Simulation summary

[PET-OMAD-S (machine-learned potential)] Al₂B₂P₃Sb in P3m1, No. 156 (remark: doubtful: the cell is unstable against strain in DFT): elastic constant C11 = 136.4 GPa, elastic constant C12 = 47.97 GPa, elastic constant C13 = 27.49 GPa, elastic constant C33 = 128.6 GPa, elastic constant C44 = -162.9 GPa
[SevenNet-0 (machine-learned potential)] CoAg₂CuIn₂ in P3m1, No. 156: elastic constant C11 = 111.5 GPa, elastic constant C12 = 92.50 GPa, elastic constant C13 = 72.30 GPa, elastic constant C33 = 130.2 GPa, elastic constant C44 = 4.58 GPa
[r²SCAN] TaIr₃Ga₂ in P4/mmm, No. 123, under 5 GPa pressure (remark: doubtful): elastic constant C11 = 490.5 GPa
[GGA-PBEsol] InAlS₂ in I4̄2d, No. 122 (remark: doubtful: the cell is unstable against strain in DFT): elastic constant C11 = 79.14 GPa, elastic constant C12 = 50.83 GPa, elastic constant C13 = 24.99 GPa, elastic constant C33 = 28.74 GPa, elastic constant C44 = -22.86 GPa
[GGA-PBEsol] TaAsSe in P4/nmm, No. 129 (remark: doubtful: the cell is unstable against strain in DFT): elastic constant C11 = 104.1 GPa, elastic constant C12 = 167.0 GPa, elastic constant C13 = 102.9 GPa, elastic constant C33 = 216.8 GPa, elastic constant C44 = 1.97 GPa
[PET-OMat-S (machine-learned potential)] CaV₂In₄ in I4/mmm, No. 139 (remark: not the ground state): elastic constant C11 = 76.32 GPa, elastic constant C12 = 85.19 GPa, elastic constant C13 = 41.22 GPa, elastic constant C33 = 121.3 GPa, elastic constant C44 = 39.61 GPa
[PBEsol+D3(BJ)] Be3PbS4 in P-43m (remark: doubtful: the cell is unstable against strain in DFT): elastic constant C11 = 97.80 GPa, elastic constant C12 = 62.04 GPa, elastic constant C44 = -36.15 GPa
[GGA-PBEsol] Hf₃TiO₈ in I4̄2m, No. 121 (remark: doubtful: the cell is unstable against strain in DFT): elastic constant C11 = 407.9 GPa, elastic constant C12 = 179.5 GPa, elastic constant C13 = 100.2 GPa, elastic constant C33 = 326.8 GPa, elastic constant C44 = 9.58 GPa
[GGA-PBEsol] KIBr₂ in R3̄m, No. 166: elastic constant C11 = 8.14 GPa, elastic constant C12 = 6.72 GPa, elastic constant C13 = 8.52 GPa, elastic constant C33 = 21.78 GPa, elastic constant C44 = 0.17 GPa
[MACE-MPA-0 (machine-learned potential)] Sc₄Al₂O in I4/mmm, No. 139: elastic constant C11 = 137.6 GPa, elastic constant C12 = 65.63 GPa, elastic constant C13 = 41.78 GPa, elastic constant C33 = 149.0 GPa, elastic constant C44 = -3.07 GPa
[PET-OMat-S (machine-learned potential)] SbNi₈CuSn₂ in P3m1, No. 156: elastic constant C11 = 247.3 GPa, elastic constant C12 = 132.7 GPa, elastic constant C13 = 96.98 GPa, elastic constant C33 = 280.1 GPa, elastic constant C44 = 23.50 GPa
[SevenNet-l3i5 (machine-learned potential)] KInO₂ in R3̄m, No. 166 (remark: doubtful: the cell is unstable against strain in DFT): elastic constant C11 = 140.2 GPa, elastic constant C12 = 57.94 GPa, elastic constant C13 = 25.12 GPa, elastic constant C33 = 219.1 GPa, elastic constant C44 = -33.11 GPa
[PET-OMAD-S (machine-learned potential)] YPd₄Cu₂In in R3̄m, No. 166: elastic constant C11 = 185.3 GPa, elastic constant C12 = 122.2 GPa, elastic constant C13 = 96.59 GPa, elastic constant C33 = 199.5 GPa, elastic constant C44 = 8.41 GPa
[PET-MAD-S 1.6 (machine-learned potential)] NaLiHgTe₂ in I4̄m2, No. 119 (remark: doubtful: the cell is unstable against strain in DFT): elastic constant C11 = 51.89 GPa, elastic constant C12 = 6.21 GPa, elastic constant C13 = 12.35 GPa, elastic constant C33 = 53.34 GPa, elastic constant C44 = -11.37 GPa
[SevenNet-l3i5 (machine-learned potential)] Mn₅FeCo₄ in P4/mmm, No. 123: elastic constant C11 = 170.2 GPa, elastic constant C12 = 217.0 GPa, elastic constant C13 = 165.9 GPa, elastic constant C33 = 214.3 GPa, elastic constant C44 = 170.1 GPa
[GGA-PBEsol] NaScTi2O6 in R3, on the lattice of NaScPb2O6: elastic constant C11 = 42.91 GPa, elastic constant C12 = 74.02 GPa, elastic constant C13 = -39.16 GPa, elastic constant C33 = 49.79 GPa, elastic constant C44 = -16.42 GPa
[MACE-MPA-0 (machine-learned potential)] Cs₂KVI₆ in Fm3̄m, No. 225: elastic constant C11 = 18.74 GPa, elastic constant C12 = 3.40 GPa, elastic constant C44 = -4.91 GPa
[GGA-PBEsol] Fe₃N in P6̄m2, No. 187: elastic constant C11 = 416.7 GPa, elastic constant C12 = 151.0 GPa, elastic constant C13 = 147.0 GPa, elastic constant C33 = 490.2 GPa, elastic constant C44 = 97.84 GPa, Poisson's ratio (Hill average) = 0.287 [measured: Fe3N (ε, P6322): Poisson's ratio 0.32]
[PET-OMat-S (machine-learned potential)] KCoC₄O₄ in I4̄, No. 82: elastic constant C11 = 19.19 GPa, elastic constant C12 = 3.19 GPa, elastic constant C13 = 11.43 GPa, elastic constant C33 = 20.65 GPa, elastic constant C44 = 5.94 GPa
[MACE-MPA-0 (machine-learned potential)] FeB₂ in P6/mmm, No. 191: elastic constant C11 = 488.5 GPa, elastic constant C12 = 248.9 GPa, elastic constant C13 = 183.8 GPa, elastic constant C33 = 226.2 GPa, elastic constant C44 = -24.68 GPa
[EAM (force field)] Ta₃Ni₄ in I4/mmm, No. 139 (remark: doubtful: it relaxed to a cell whose proportions differ from the given one's by over 8%): elastic constant C11 = 122.4 GPa, elastic constant C12 = 144.5 GPa, elastic constant C13 = 117.2 GPa, elastic constant C33 = 168.8 GPa, elastic constant C44 = 64.62 GPa
[r²SCAN] CsCuBr₂I in I4/mmm, No. 139 (remark: doubtful: the cell is unstable against strain in DFT): elastic constant C11 = 31.16 GPa, elastic constant C12 = 5.24 GPa, elastic constant C13 = 4.43 GPa, elastic constant C33 = 28.18 GPa, elastic constant C44 = 5.31 GPa
[SevenNet-l3i5 (machine-learned potential)] CaBAsO₅ in P3₁21, No. 152: elastic constant C11 = 116.7 GPa, elastic constant C12 = 86.52 GPa, elastic constant C13 = 45.30 GPa, elastic constant C33 = 210.7 GPa, elastic constant C44 = 3.16 GPa
[MACE-MPA-0 (machine-learned potential)] BaLaC in P4/nmm: elastic constant C11 = 34.23 GPa, elastic constant C12 = 51.12 GPa, elastic constant C13 = 11.24 GPa, elastic constant C33 = 18.20 GPa, elastic constant C44 = 7.46 GPa
[PET-OMat-S (machine-learned potential)] Cu₂CoAl₂ in I4/mmm, No. 139: elastic constant C11 = 105.2 GPa, elastic constant C12 = 139.5 GPa, elastic constant C13 = 99.46 GPa, elastic constant C33 = 177.4 GPa, elastic constant C44 = 89.64 GPa
[PET-OMat-S (machine-learned potential)] BaPtS₃ in P6₃/mmc, No. 194: elastic constant C11 = 78.76 GPa, elastic constant C12 = 31.35 GPa, elastic constant C13 = 16.43 GPa, elastic constant C33 = 86.59 GPa, elastic constant C44 = -13.39 GPa
[r²SCAN] BaAu₄Bi₄ in I4/m, No. 87: elastic constant C11 = 37.96 GPa, elastic constant C12 = 21.96 GPa, elastic constant C13 = 34.09 GPa, elastic constant C33 = 87.27 GPa, elastic constant C44 = 7.17 GPa
[GAM] Cs₂CuAsCl₆ in Fm3̄m, No. 225: elastic constant C11 = 51.63 GPa, elastic constant C12 = 17.31 GPa, elastic constant C13 = 20.63 GPa, elastic constant C33 = 22.44 GPa, elastic constant C44 = 12.52 GPa
[SevenNet-l3i5 (machine-learned potential)] ScAgIn2 in Fm-3m: elastic constant C11 = 68.12 GPa, elastic constant C12 = 74.49 GPa, elastic constant C44 = 1.11 GPa
[GGA-PBEsol] Mn2OsSi in F-43m: elastic constant C11 = 407.4 GPa, elastic constant C12 = 204.4 GPa, elastic constant C44 = 164.5 GPa, Poisson's ratio (Hill average) = 0.286, longitudinal speed of sound in a polycrystal = 6.266 km/s, transverse speed of sound in a polycrystal = 3.428 km/s
[PET-MAD-S 1.6 (machine-learned potential)] TaW₂Cu in Fm3̄m, No. 225: elastic constant C11 = 194.6 GPa, elastic constant C12 = 211.8 GPa, elastic constant C44 = 92.14 GPa
[HSE] GaAsO₃ in R3m, No. 160 (remark: doubtful: the cell is unstable against strain in DFT): elastic constant C11 = 232.0 GPa, elastic constant C12 = 132.1 GPa, elastic constant C13 = 30.75 GPa, elastic constant C33 = 129.9 GPa, elastic constant C44 = 5.41 GPa